Computed values

Crystal	Symmetry	Theory	Volume [Å³ per atom]
ZrV2O5	Cmcm	r2SCAN	12.3